Computed values

Sb<sub>3</sub>AsO<sub>6</sub> (No. 2) | r2SCAN | density 4.95 g/cm³ | energy above competing phases 17 meV/atom | cohesive energy 4.12 eV/atom
RbGeH3 (R3m) | r2SCAN | density 2.93 g/cm³ | energy above competing phases 36 meV/atom | cohesive energy 2.48 eV/atom
Cs<sub>2</sub>Y<sub>2</sub>W<sub>3</sub>O<sub>13</sub> (No. 63), non-spin-polarized | r2SCAN | density 4.93 g/cm³ | cohesive energy 6.22 eV/atom
KCrO<sub>2</sub> (No. 166) | r2SCAN+U+rVV10 | density 4.31 g/cm³ | energy above competing phases -87 meV/atom
ordered W<sub>0.5</sub>Mo<sub>0.5</sub>B (No. 38) | r2SCAN | density 12.13 g/cm³ | cohesive energy 6.94 eV/atom | states at Fermi level 0.404 per eV per atom
NiPdH2 (P4/mmm) | r2SCAN | density 9.20 g/cm³ | cohesive energy 3.32 eV/atom | states at Fermi level 0.326 per eV per atom
Li<sub>2</sub>BaSnS<sub>4</sub> (No. 121) | r2SCAN | density 3.45 g/cm³ | energy above competing phases -38 meV/atom | cohesive energy 3.99 eV/atom [expt.: density = 3.52 g/cm³ (tetragonal, calculated from X-ray cell)]
Sc<sub>2</sub>NF (No. 166) | r2SCAN | density 4.14 g/cm³ | energy above competing phases 219 meV/atom | cohesive energy 5.73 eV/atom | states at Fermi level 0.21 per eV per atom